Simulation summary

Calculations on a (100)-oriented surface of Ga<sub>4</sub>NPAs<sub>2</sub> [I-42m] (d<sub>slab</sub> = 10.6 Å) with GGA-PBEsol yield a surface energy of 1.2 J m⁻². With GGA-PBEsol, we obtain for a (001)-oriented surface of alpha-plumbous chloride (d<sub>slab</sub> = 5.0 Å) a surface energy of 0.3 J m⁻². With PET-OMat-S (machine-learned potential), we obtain for a (001)-oriented surface of Ti<sub>3</sub>TaMo<sub>8</sub> [Immm] (d<sub>slab</sub> = 14.3 Å) a surface energy of 3.5 J m⁻². With EAM (force field), we obtain for the (10-10) surface of Ag3Cu [P63/mmc] (9.7 Å film) a surface energy of 1.0 J m⁻². With r²SCAN, we obtain for a (110)-oriented surface of TiTaMoCo [F-43m] (d<sub>slab</sub> = 8.7 Å) a surface energy of 2.7 J m⁻². With HISS, we obtain for a (101)-oriented surface of Sc<sub>2</sub>Cu<sub>2</sub>Bi [P4/mbm] (d<sub>slab</sub> = 10.0 Å) (remark: doubtful: it includes the strain energy of another functional's geometry) a surface energy of 1.3 J m⁻². Calculations on a (010)-oriented surface of Y<sub>3</sub>Ir [Pnma] (d<sub>slab</sub> = 9.2 Å) with GGA-PBEsol yield a surface energy of 1.1 J m⁻². Calculations on a (0001)-oriented surface of Au<sub>3</sub>AgSn<sub>3</sub> [R-3] (d<sub>slab</sub> = 11.5 Å) with DFT-LDA (remark: doubtful: it includes the strain energy of another functional's geometry) yield a surface energy of 0.6 J m⁻².